Simulation summary

gaseous SiI(NMe2)3, name: tris(dimethylamino)iodosilane; binary-encounter-Bethe (BEB) theory on Hartree-Fock orbitals with an ωB97M-V threshold (remark: not checked against measurements); total electron-impact ionization cross section at 10 eV: 1.34 Å²; total electron-impact ionization cross section at 12 eV: 3.18 Å²; total electron-impact ionization cross section at 15 eV: 6.21 Å²; total electron-impact ionization cross section at 20 eV: 12.7 Å²; total electron-impact ionization cross section at 30 eV: 22.4 Å²; total electron-impact ionization cross section at 50 eV: 30.1 Å²
gaseous As(SiH3)2, name: bis(silyl)arsenic; binary-encounter-Bethe (BEB) theory on Hartree-Fock orbitals with an ωB97M-V threshold (remark: not checked against measurements); total electron-impact ionization cross section at 10 eV: 0.205 Å²; total electron-impact ionization cross section at 12 eV: 1.09 Å²; total electron-impact ionization cross section at 15 eV: 3.00 Å²; total electron-impact ionization cross section at 20 eV: 6.31 Å²; total electron-impact ionization cross section at 30 eV: 10.5 Å²; total electron-impact ionization cross section at 50 eV: 12.9 Å²
gaseous RhO, name: rhodium monoxide; binary-encounter-Bethe (BEB) theory on Hartree-Fock orbitals with an ωB97M-V threshold (remark: not checked against measurements; Hartree-Fock's electronic state may differ from DFT's); total electron-impact ionization cross section at 10 eV: 0.0884 Å²; total electron-impact ionization cross section at 12 eV: 0.570 Å²; total electron-impact ionization cross section at 15 eV: 1.60 Å²; total electron-impact ionization cross section at 20 eV: 3.14 Å²; total electron-impact ionization cross section at 30 eV: 5.17 Å²; total electron-impact ionization cross section at 50 eV: 6.85 Å²
gaseous 1-C4H8, name: 1-butene; binary-encounter-Bethe (BEB) theory on Hartree-Fock orbitals with an ωB97M-V threshold (remark: not checked against measurements); total electron-impact ionization cross section at 10 eV: 0.0511 Å²; total electron-impact ionization cross section at 12 eV: 0.374 Å²; total electron-impact ionization cross section at 15 eV: 1.17 Å²; total electron-impact ionization cross section at 20 eV: 3.30 Å²; total electron-impact ionization cross section at 30 eV: 6.70 Å²; total electron-impact ionization cross section at 50 eV: 9.58 Å²
gaseous GeH3(OiPr), name: isopropoxygermane; binary-encounter-Bethe (BEB) theory on Hartree-Fock orbitals with an ωB97M-V threshold (remark: not checked against measurements); total electron-impact ionization cross section at 10 eV: 0.0232 Å²; total electron-impact ionization cross section at 12 eV: 0.250 Å²; total electron-impact ionization cross section at 15 eV: 1.32 Å²; total electron-impact ionization cross section at 20 eV: 4.29 Å²; total electron-impact ionization cross section at 30 eV: 8.89 Å²; total electron-impact ionization cross section at 50 eV: 12.7 Å²
gaseous SbH2(SH), name: dihydrido(sulfanyl)antimony; binary-encounter-Bethe (BEB) theory on Hartree-Fock orbitals with an ωB97M-V threshold (remark: not checked against measurements); total electron-impact ionization cross section at 10 eV: 0.101 Å²; total electron-impact ionization cross section at 12 eV: 0.906 Å²; total electron-impact ionization cross section at 15 eV: 2.51 Å²; total electron-impact ionization cross section at 20 eV: 4.99 Å²; total electron-impact ionization cross section at 30 eV: 7.91 Å²; total electron-impact ionization cross section at 50 eV: 9.56 Å²
gaseous GeMe(OH)2, name: dihydroxo(methyl)germanium; binary-encounter-Bethe (BEB) theory on Hartree-Fock orbitals with an ωB97M-V threshold (remark: not checked against measurements); total electron-impact ionization cross section at 10 eV: 0.229 Å²; total electron-impact ionization cross section at 12 eV: 0.454 Å²; total electron-impact ionization cross section at 15 eV: 1.05 Å²; total electron-impact ionization cross section at 20 eV: 2.94 Å²; total electron-impact ionization cross section at 30 eV: 5.96 Å²; total electron-impact ionization cross section at 50 eV: 8.61 Å²
gaseous Ge(allyl)Me3, name: (allyl)trimethylgermane; binary-encounter-Bethe (BEB) theory on Hartree-Fock orbitals with an ωB97M-V threshold (remark: not checked against measurements); total electron-impact ionization cross section at 10 eV: 0.257 Å²; total electron-impact ionization cross section at 12 eV: 0.855 Å²; total electron-impact ionization cross section at 15 eV: 2.53 Å²; total electron-impact ionization cross section at 20 eV: 7.00 Å²; total electron-impact ionization cross section at 30 eV: 13.5 Å²; total electron-impact ionization cross section at 50 eV: 18.6 Å²
gaseous RuH, name: ruthenium monohydride; binary-encounter-Bethe (BEB) theory on Hartree-Fock orbitals with an ωB97M-V threshold (remark: not checked against measurements; its ionization threshold is unsure; Hartree-Fock's electronic state may differ from DFT's); total electron-impact ionization cross section at 10 eV: 0.321 Å²; total electron-impact ionization cross section at 12 eV: 0.927 Å²; total electron-impact ionization cross section at 15 eV: 2.13 Å²; total electron-impact ionization cross section at 20 eV: 3.70 Å²; total electron-impact ionization cross section at 30 eV: 5.42 Å²; total electron-impact ionization cross section at 50 eV: 6.50 Å²
gaseous Mo(O2CH)2, name: bis(formato)molybdenum; binary-encounter-Bethe (BEB) theory on Hartree-Fock orbitals with an ωB97M-V threshold (remark: not checked against measurements; Hartree-Fock's electronic state may differ from DFT's); total electron-impact ionization cross section at 10 eV: 0.116 Å²; total electron-impact ionization cross section at 12 eV: 0.388 Å²; total electron-impact ionization cross section at 15 eV: 1.30 Å²; total electron-impact ionization cross section at 20 eV: 3.49 Å²; total electron-impact ionization cross section at 30 eV: 7.47 Å²; total electron-impact ionization cross section at 50 eV: 11.3 Å²
gaseous CuCl(py), name: chloro(pyridine)copper; binary-encounter-Bethe (BEB) theory on Hartree-Fock orbitals with an ωB97M-V threshold (remark: not checked against measurements; its ionization threshold is unsure; Hartree-Fock's electronic state may differ from DFT's); total electron-impact ionization cross section at 10 eV: 0.472 Å²; total electron-impact ionization cross section at 12 eV: 1.40 Å²; total electron-impact ionization cross section at 15 eV: 3.15 Å²; total electron-impact ionization cross section at 20 eV: 6.19 Å²; total electron-impact ionization cross section at 30 eV: 11.2 Å²; total electron-impact ionization cross section at 50 eV: 16.0 Å²
gaseous BBr, name: boron monobromide; binary-encounter-Bethe (BEB) theory on Hartree-Fock orbitals with an ωB97M-V threshold (remark: not checked against measurements); total electron-impact ionization cross section at 10 eV: 0.0104 Å²; total electron-impact ionization cross section at 12 eV: 0.337 Å²; total electron-impact ionization cross section at 15 eV: 1.24 Å²; total electron-impact ionization cross section at 20 eV: 2.77 Å²; total electron-impact ionization cross section at 30 eV: 4.59 Å²; total electron-impact ionization cross section at 50 eV: 5.81 Å²
gaseous AlH2(SiMe3), name: dihydrido(trimethylsilyl)aluminium; binary-encounter-Bethe (BEB) theory on Hartree-Fock orbitals with an ωB97M-V threshold (remark: not checked against measurements); total electron-impact ionization cross section at 10 eV: 0.312 Å²; total electron-impact ionization cross section at 12 eV: 0.962 Å²; total electron-impact ionization cross section at 15 eV: 2.71 Å²; total electron-impact ionization cross section at 20 eV: 6.85 Å²; total electron-impact ionization cross section at 30 eV: 12.2 Å²; total electron-impact ionization cross section at 50 eV: 15.9 Å²
gaseous ZnMe2(NHMe2), name: (dimethylamine)dimethylzinc; binary-encounter-Bethe (BEB) theory on Hartree-Fock orbitals with an ωB97M-V threshold (remark: not checked against measurements); total electron-impact ionization cross section at 10 eV: 0.270 Å²; total electron-impact ionization cross section at 12 eV: 0.863 Å²; total electron-impact ionization cross section at 15 eV: 2.30 Å²; total electron-impact ionization cross section at 20 eV: 5.82 Å²; total electron-impact ionization cross section at 30 eV: 11.2 Å²; total electron-impact ionization cross section at 50 eV: 15.8 Å²
gaseous Ir(O2CH)2, name: bis(formato)iridium; binary-encounter-Bethe (BEB) theory on Hartree-Fock orbitals with an ωB97M-V threshold (remark: not checked against measurements; Hartree-Fock's electronic state may differ from DFT's); total electron-impact ionization cross section at 10 eV: 0.0800 Å²; total electron-impact ionization cross section at 12 eV: 0.360 Å²; total electron-impact ionization cross section at 15 eV: 1.32 Å²; total electron-impact ionization cross section at 20 eV: 3.65 Å²; total electron-impact ionization cross section at 30 eV: 7.89 Å²; total electron-impact ionization cross section at 50 eV: 12.0 Å²
gaseous pyrazine; binary-encounter-Bethe (BEB) theory on Hartree-Fock orbitals with an ωB97M-V threshold (remark: not checked against measurements); total electron-impact ionization cross section at 10 eV: 0.0200 Å²; total electron-impact ionization cross section at 12 eV: 0.380 Å²; total electron-impact ionization cross section at 15 eV: 1.33 Å²; total electron-impact ionization cross section at 20 eV: 3.32 Å²; total electron-impact ionization cross section at 30 eV: 6.73 Å²; total electron-impact ionization cross section at 50 eV: 9.91 Å²
gaseous AlBr, name: aluminium monobromide; binary-encounter-Bethe (BEB) theory on Hartree-Fock orbitals with an ωB97M-V threshold (remark: not checked against measurements); total electron-impact ionization cross section at 10 eV: 0.240 Å²; total electron-impact ionization cross section at 12 eV: 0.977 Å²; total electron-impact ionization cross section at 15 eV: 2.55 Å²; total electron-impact ionization cross section at 20 eV: 4.69 Å²; total electron-impact ionization cross section at 30 eV: 6.81 Å²; total electron-impact ionization cross section at 50 eV: 7.83 Å²
gaseous SnO, name: tin monoxide; binary-encounter-Bethe (BEB) theory on Hartree-Fock orbitals with an ωB97M-V threshold (remark: not checked against measurements; its ionization threshold is unsure); total electron-impact ionization cross section at 10 eV: 0.0219 Å²; total electron-impact ionization cross section at 12 eV: 0.488 Å²; total electron-impact ionization cross section at 15 eV: 1.38 Å²; total electron-impact ionization cross section at 20 eV: 2.76 Å²; total electron-impact ionization cross section at 30 eV: 4.39 Å²; total electron-impact ionization cross section at 50 eV: 5.55 Å²
gaseous GeEt3Cl, name: chlorotriethylgermane; binary-encounter-Bethe (BEB) theory on Hartree-Fock orbitals with an ωB97M-V threshold (remark: not checked against measurements); total electron-impact ionization cross section at 10 eV: 0.0906 Å²; total electron-impact ionization cross section at 12 eV: 0.713 Å²; total electron-impact ionization cross section at 15 eV: 2.81 Å²; total electron-impact ionization cross section at 20 eV: 8.05 Å²; total electron-impact ionization cross section at 30 eV: 15.7 Å²; total electron-impact ionization cross section at 50 eV: 21.9 Å²
gaseous VI4, name: vanadium tetraiodide; binary-encounter-Bethe (BEB) theory on Hartree-Fock orbitals with an ωB97M-V threshold (remark: not checked against measurements; its ionization threshold is unsure; Hartree-Fock's electronic state may differ from DFT's); total electron-impact ionization cross section at 10 eV: 0.406 Å²; total electron-impact ionization cross section at 12 eV: 2.08 Å²; total electron-impact ionization cross section at 15 eV: 6.61 Å²; total electron-impact ionization cross section at 20 eV: 12.6 Å²; total electron-impact ionization cross section at 30 eV: 19.1 Å²; total electron-impact ionization cross section at 50 eV: 22.8 Å²
gaseous AsH(vinyl), name: hydrido(vinyl)arsenic; binary-encounter-Bethe (BEB) theory on Hartree-Fock orbitals with an ωB97M-V threshold (remark: not checked against measurements); total electron-impact ionization cross section at 10 eV: 0.290 Å²; total electron-impact ionization cross section at 12 eV: 0.883 Å²; total electron-impact ionization cross section at 15 eV: 2.20 Å²; total electron-impact ionization cross section at 20 eV: 4.25 Å²; total electron-impact ionization cross section at 30 eV: 7.04 Å²; total electron-impact ionization cross section at 50 eV: 9.00 Å²
gaseous SiCl3(Me-amd), name: trichloro(N,N'-dimethylacetamidinato)silane; binary-encounter-Bethe (BEB) theory on Hartree-Fock orbitals with an ωB97M-V threshold (remark: not checked against measurements); total electron-impact ionization cross section at 10 eV: 0.153 Å²; total electron-impact ionization cross section at 12 eV: 0.628 Å²; total electron-impact ionization cross section at 15 eV: 3.01 Å²; total electron-impact ionization cross section at 20 eV: 8.35 Å²; total electron-impact ionization cross section at 30 eV: 16.5 Å²; total electron-impact ionization cross section at 50 eV: 23.5 Å²
gaseous AsMe, name: methylarsenic; binary-encounter-Bethe (BEB) theory on Hartree-Fock orbitals with an ωB97M-V threshold (remark: not checked against measurements); total electron-impact ionization cross section at 10 eV: 0.427 Å²; total electron-impact ionization cross section at 12 eV: 1.13 Å²; total electron-impact ionization cross section at 15 eV: 2.18 Å²; total electron-impact ionization cross section at 20 eV: 3.88 Å²; total electron-impact ionization cross section at 30 eV: 6.01 Å²; total electron-impact ionization cross section at 50 eV: 7.34 Å²
gaseous HNMe2, name: dimethylamine; binary-encounter-Bethe (BEB) theory on Hartree-Fock orbitals with an ωB97M-V threshold (remark: not checked against measurements); total electron-impact ionization cross section at 10 eV: 0.152 Å²; total electron-impact ionization cross section at 12 eV: 0.445 Å²; total electron-impact ionization cross section at 15 eV: 0.984 Å²; total electron-impact ionization cross section at 20 eV: 2.65 Å²; total electron-impact ionization cross section at 30 eV: 5.33 Å²; total electron-impact ionization cross section at 50 eV: 7.67 Å²
gaseous Ge(SMe)4, name: tetrakis(methanethiolato)germane; binary-encounter-Bethe (BEB) theory on Hartree-Fock orbitals with an ωB97M-V threshold (remark: not checked against measurements); total electron-impact ionization cross section at 10 eV: 0.391 Å²; total electron-impact ionization cross section at 12 eV: 2.15 Å²; total electron-impact ionization cross section at 15 eV: 5.73 Å²; total electron-impact ionization cross section at 20 eV: 12.4 Å²; total electron-impact ionization cross section at 30 eV: 21.5 Å²; total electron-impact ionization cross section at 50 eV: 28.2 Å²
gaseous PHF, name: fluorohydridophosphorus; binary-encounter-Bethe (BEB) theory on Hartree-Fock orbitals with an ωB97M-V threshold (remark: not checked against measurements); total electron-impact ionization cross section at 10 eV: 0.0599 Å²; total electron-impact ionization cross section at 12 eV: 0.275 Å²; total electron-impact ionization cross section at 15 eV: 0.825 Å²; total electron-impact ionization cross section at 20 eV: 1.65 Å²; total electron-impact ionization cross section at 30 eV: 3.05 Å²; total electron-impact ionization cross section at 50 eV: 4.22 Å²
gaseous TaO(NH2)3, name: triamidooxotantalum; binary-encounter-Bethe (BEB) theory on Hartree-Fock orbitals with an ωB97M-V threshold (remark: not checked against measurements; Hartree-Fock's electronic state may differ from DFT's); total electron-impact ionization cross section at 10 eV: 0.109 Å²; total electron-impact ionization cross section at 12 eV: 0.446 Å²; total electron-impact ionization cross section at 15 eV: 1.66 Å²; total electron-impact ionization cross section at 20 eV: 4.33 Å²; total electron-impact ionization cross section at 30 eV: 8.31 Å²; total electron-impact ionization cross section at 50 eV: 11.8 Å²
gaseous GaMe2(OAc), name: (acetato)dimethylgallium; binary-encounter-Bethe (BEB) theory on Hartree-Fock orbitals with an ωB97M-V threshold (remark: not checked against measurements); total electron-impact ionization cross section at 10 eV: 0.00719 Å²; total electron-impact ionization cross section at 12 eV: 0.267 Å²; total electron-impact ionization cross section at 15 eV: 1.12 Å²; total electron-impact ionization cross section at 20 eV: 4.23 Å²; total electron-impact ionization cross section at 30 eV: 9.16 Å²; total electron-impact ionization cross section at 50 eV: 13.7 Å²
gaseous SnMe2(OMe)2, name: dimethoxodimethyltin; binary-encounter-Bethe (BEB) theory on Hartree-Fock orbitals with an ωB97M-V threshold (remark: not checked against measurements); total electron-impact ionization cross section at 10 eV: 0.0618 Å²; total electron-impact ionization cross section at 12 eV: 0.434 Å²; total electron-impact ionization cross section at 15 eV: 1.75 Å²; total electron-impact ionization cross section at 20 eV: 5.47 Å²; total electron-impact ionization cross section at 30 eV: 11.3 Å²; total electron-impact ionization cross section at 50 eV: 16.4 Å²
gaseous POI2, name: diiodooxophosphorus; binary-encounter-Bethe (BEB) theory on Hartree-Fock orbitals with an ωB97M-V threshold (remark: not checked against measurements); total electron-impact ionization cross section at 10 eV: 0.114 Å²; total electron-impact ionization cross section at 12 eV: 0.897 Å²; total electron-impact ionization cross section at 15 eV: 3.12 Å²; total electron-impact ionization cross section at 20 eV: 6.44 Å²; total electron-impact ionization cross section at 30 eV: 10.5 Å²; total electron-impact ionization cross section at 50 eV: 13.3 Å²
gaseous MgCl(OtBu), name: (tert-butoxo)chloromagnesium; binary-encounter-Bethe (BEB) theory on Hartree-Fock orbitals with an ωB97M-V threshold (remark: not checked against measurements); total electron-impact ionization cross section at 10 eV: 0.0996 Å²; total electron-impact ionization cross section at 12 eV: 0.554 Å²; total electron-impact ionization cross section at 15 eV: 2.32 Å²; total electron-impact ionization cross section at 20 eV: 6.44 Å²; total electron-impact ionization cross section at 30 eV: 12.2 Å²; total electron-impact ionization cross section at 50 eV: 17.0 Å²
gaseous InCl2(StBu), name: (tert-butanethiolato)dichloroindium; binary-encounter-Bethe (BEB) theory on Hartree-Fock orbitals with an ωB97M-V threshold (remark: not checked against measurements); total electron-impact ionization cross section at 10 eV: 0.111 Å²; total electron-impact ionization cross section at 12 eV: 0.600 Å²; total electron-impact ionization cross section at 15 eV: 2.89 Å²; total electron-impact ionization cross section at 20 eV: 8.18 Å²; total electron-impact ionization cross section at 30 eV: 15.5 Å²; total electron-impact ionization cross section at 50 eV: 21.7 Å²